Computed values

[r2SCAN+rVV10] pristine Ru(0001), benzenethiol adsorbed, 1.01 nm² supercell: molecular adsorption energy (negative if bound) = -3.65 eV